DFT results

[PET-MAD-S 1.6 (machine-learned potential)] tetragonal Al2AsSb in P-4m2, No. 115: volume = 26.1 Å³/atom
[MACE-MPA-0 (machine-learned potential)] cubic PtWHf2 in Fm-3m, No. 225: longitudinal speed of sound in a polycrystal = 4.352 km/s, transverse speed of sound in a polycrystal = 2.268 km/s, elastic Debye temperature = 288.8 K
[HSE] La2PbTiO6 in R-3: formation energy = -2.93 eV/atom
[r²SCAN] rhombohedral CrTiC2 in R3m, No. 160: formation energy = -0.43 eV/atom
[r²SCAN] hexagonal GdSH in P63/mmc, No. 194: hole mass (harmonic mean over directions) = 0.205 m_e, shear modulus (Hill average) = 70.21 GPa, Young's modulus (Hill average) = 168.3 GPa, elastic constant C11 = 195.8 GPa, elastic constant C12 = 51.40 GPa, elastic constant C13 = 43.18 GPa
[r²SCAN] tetragonal MoK2Cl4Br2 in I4/mmm, No. 139: density = 3.050 g/cm³, mean distance to the nearest neighbour = 2.662 Å, lattice constant a = 6.949 Å, lattice constant c = 10.73 Å, mean distance from the K site to its 12 nearest neighbours = 3.584 Å
[r2SCAN+D3(BJ)] 1T-TaSe2 in P-3m1, +1.6% uniaxial strain along [11-20], other dimensions held: density of states within about 0.2 eV of the Fermi level = 0.543 states/eV per atom, mean Fermi velocity = 5.037 10⁵ m/s, energy relative to the unstrained cell = 2.606 meV/atom, uniaxial stress, positive in tension = 2.182 GPa
[mBEEF] hexagonal Pt6WTa in P-6m2, No. 187: volume = 14.9 Å³/atom
[r2SCANh] trigonal Ca3SSe2 in P-3m1, No. 164: computed smallest direct gap = 4.032 eV
[r²SCAN] orthorhombic In3Zr in Fmmm, No. 69: volume = 22.4 Å³/atom
[r²SCAN] rhombohedral HfLa2MgO6 in R-3, No. 148: hole mass (harmonic mean over directions) = 1.115 m_e
[GGA-PBEsol] tetragonal LuYPSbO8 in I-4m2, No. 119: bulk modulus = 141 GPa